Computed values

compound & symmetry & case & method & mean distance to the nearest neighbour [Å] & distance between the film's outermost nuclei [Å] & shortest distance between two atoms [Å] \\
\hline
(100)-oriented TeO$_{3}$ surface & Pnma & 7.9 Å thick & DFT-PBE & 1.886 & 8.519 & 1.780 \\